Ga-substituted wurtzite Al₀.₆₇Sc₀.₃₃N (8.33% cation-site substitution), (0001) thin film under +2% biaxial strain, one quasirandom Al₂₈Sc₁₆Ga₄N₄₈ supercell by DFT-LDA (remark: not checked against measurements) -> lattice parameter a 3.313 Å, cell parameter c 4.789 Å
rock salt Ga0.75Sc0.25N with Gd on 16.7% of the cation sites, stress-free, one quasi-random Ga28Sc12Gd8N48 cell by DFT (PBEsol) (remark: not checked against measurements) -> lattice parameter a 4.480 Å
layered hexagonal GaN alloyed with La (8.33% of the cation sublattice), flat layers imposed, 0% biaxial strain relative to the wurtzite phase's (0001) plane, one Ga₄₄La₄N₄₈ SQS cell by DFT-LDA (remark: not checked against measurements) -> lattice parameter a 3.222 Å, cell parameter c 5.265 Å
wurtzite AlN co-doped with Mg (8.33% of cation sites) and Si (8.33% of cation sites), (0001) thin film under -2% biaxial strain, one quasirandom Al₄₀Mg₄Si₄N₄₈ supercell by DFT-LDA (remark: not checked against measurements) -> lattice parameter a 3.032 Å, cell parameter c 5.013 Å
wurtzite Al0.75Sc0.25N with Ge on 12.5% of the cation sites and compensating vacancies on 4.17% of the cation sites, stress-free, one quasi-random Al28Sc12Ge6N48 cell by DFT-LDA (remark: not checked against measurements) -> lattice parameter a 3.217 Å, cell parameter c 4.948 Å
Nd-substituted wurtzite GaN (25% cation-site substitution), stress-free, Ga₃₆Nd₁₂N₄₈ SQS supercell, one configuration by DFT (r2SCAN) (remark: not checked against measurements) -> lattice parameter a 3.372 Å, cell parameter c 5.380 Å
wurtzite AlN with Ca on 8.33% of the cation sites and Si on 8.33% of the cation sites, (0001) film at -1% biaxial strain, one quasi-random Al40Ca4Si4N48 cell by DFT (r2SCAN) (remark: not checked against measurements) -> lattice parameter a 3.113 Å, cell parameter c 5.074 Å
Zr-doped wurtzite Al₀.₇₅Sc₀.₂₅N with Zr on 6.25% of cation sites and charge-compensating vacancies on 2.08% of cation sites, (0001) thin film under -3% biaxial strain, one quasirandom Al₃₂Sc₁₂Zr₃N₄₈ supercell by DFT (r2SCAN) (remark: not checked against measurements) -> lattice parameter a 3.180 Å, cell parameter c 5.110 Å
polar o-HfO₂ (Pca21) with 12.5% Al on the cation sublattice, 3.12% compensating vacancies on the O sublattice and sequential dopant filling of neighboring cation planes normal to the a axis, Hf₂₈Al₄O₆₂ supercell, cell shape and volume relaxed to zero stress by DFT (PBEsol) (remark: not checked against measurements) -> lattice parameter a 5.232 Å, b lattice parameter 4.988 Å, cell parameter c 5.038 Å
layered hexagonal (held flat) Al0.83Sc0.17N with Gd on 4.17% of the cation sites, stress-free, one quasi-random Al38Sc8Gd2N48 cell by DFT (r2SCAN) (remark: not checked against measurements) -> lattice parameter a 3.392 Å, cell parameter c 4.297 Å
wurtzite AlN with Ca on 12.5% of the cation sites and compensating vacancies on 4.17% of the N sites, stress-free, one quasi-random Al42Ca6N46 cell by DFT-LDA (remark: not checked against measurements) -> lattice parameter a 3.160 Å, cell parameter c 4.972 Å
polar o-HfO₂ with 18.8% of the cations replaced by Sn, stress-free, Hf₂₆Sn₆O₆₄ SQS supercell, one configuration by DFT (r2SCAN) (remark: not checked against measurements) -> lattice parameter a 5.295 Å, b lattice parameter 5.019 Å, cell parameter c 5.074 Å
polar orthorhombic (Pca21) ZrO2 with Sr on 3.12% of the cation sites and compensating vacancies on 1.56% of the O sites, (111) film at +3% biaxial strain, one quasi-random Zr31SrO63 cell by r2SCAN+rVV10 (remark: not checked against measurements) -> lattice parameter a 5.341 Å, b lattice parameter 5.131 Å, cell parameter c 5.152 Å
Cu3Sn (P63/mmc) by DFT (r2SCAN) -> lattice parameter a 5.517 Å, cell parameter along the c axis 4.263 Å
Sc-substituted wurtzite AlN (45.8% cation-site substitution), stress-free, Al₂₆Sc₂₂N₄₈ SQS supercell, one configuration by DFT (r2SCAN) -> lattice parameter a 3.338 Å, cell parameter c 4.961 Å
rutile TiO₂ with 1 Ti replaced by Al and 1 interstitial hydrogen in a supercell of 8 formula units, lowest-energy configuration found, (110) film under 0% biaxial strain, space group P1, ideal rutile axes with a ≤ b by DFT-LDA (remark: not checked against measurements) -> lattice parameter a 4.464 Å, b-axis lattice constant 4.615 Å, unit-cell edge length c 2.913 Å, formula-unit volume 30.01 Å3, maximum lattice angle deviation from 90° 0.7 °
layered hexagonal (held flat) Al0.75Sc0.25N with Y on 8.33% of the cation sites, stress-free, one quasi-random Al32Sc12Y4N48 cell by r2SCAN+rVV10 (remark: not checked against measurements) -> lattice parameter a 3.454 Å, cell parameter c 4.343 Å
polar orthorhombic (Pca21) ZrO2 with Ba on 6.25% of the cation sites and compensating vacancies on 3.12% of the O sites, (001) film at +2% biaxial strain, one quasi-random Zr30Ba2O62 cell by DFT-LDA (remark: not checked against measurements) -> lattice parameter a 5.359 Å, b lattice parameter 5.112 Å, cell parameter c 5.022 Å
CuAl2-type Cr₂B by DFT (r2SCAN) (remark: the lattice has imaginary phonons at 295 K in one or more functionals) -> lattice parameter a 5.108 Å, cell parameter along the c axis 4.243 Å [measured: a = 5.18, c = 4.31 Å (Fe2B type)]
polar orthorhombic (Pca21) Hf0.5Zr0.5O2, (001) film at -2% biaxial strain, one quasi-random Hf16Zr16O64 cell by DFT (r2SCAN) (remark: not checked against measurements) -> lattice parameter a 5.161 Å, b lattice parameter 4.950 Å, cell parameter c 5.145 Å
halite-type AlN with indium replacing 25% of the host cations, stress-free, Al₃₆In₁₂N₄₈ SQS supercell, one configuration by r2SCAN+rVV10 (remark: not checked against measurements) -> lattice parameter a 4.221 Å
Sc-doped zinc-blende GaN (33.3% of cations replaced), stress-free, Ga₃₂Sc₁₆N₄₈ SQS supercell, one configuration by DFT-LDA -> lattice parameter a 4.572 Å
ScPtSi (Pnma, orthorhombic), lattice parameters b < a < c by DFT (r2SCAN) -> lattice parameter a 6.607 Å, b lattice parameter 4.138 Å, cell parameter along the c axis 7.273 Å
TiO₂ (rutile phase, 8-f.u. supercell, 1 Ti replaced with Zr), (110) film at +2% biaxial strain, space group Cm, the ideal rutile cell's axes a ≤ b by r2SCAN+rVV10 (remark: not checked against measurements; for one orientation of the dopants; its symmetry isn't settled) -> lattice parameter a 4.648 Å, b-axis lattice constant 4.648 Å, unit-cell edge length c 3.052 Å, formula-unit volume 32.94 Å3, maximum lattice angle deviation from 90° 2.4 °